Calculated properties

[WO3(C6H4NO2)(OH)]²⁻ dissolved in water, distorted octahedral, singlet, ligand bound by 1 carboxyl O and 1 ring N; ligand, in any protonation state: picolinate by ωB97M-V/SMD//B3LYP-D4 with no outer waters → IAO net charge q(W) 1.97 e, intrinsic atomic orbital charge on the picolinate ligand -0.63 e, ⟨q_IAO(O_oxo)⟩ -0.91 e, net charge of the coordinated OH group in the intrinsic atomic orbital basis -0.61 e, max q_IAO(H) 0.374 e